| Formula | Space group | Method | E$_{form}$ [eV/atom] | observed |
|---|---|---|---|---|
| Ag2CO3 | P21/m | optB86b-vdW | -0.81 | formation enthalpy -505.8 kJ/mol (298 K) |
| sodium lead fluoride (NaPbF$_3$) | R3c | r²SCAN | -2.70 | - |
| gallium vanadium oxide (GaV$_3$O$_9$) | C2/c | r²SCAN | -2.40 | - |
| silver telluride (AgTe$_2$) | Pa-3 | r²SCAN+rVV10 | -0.03 | - |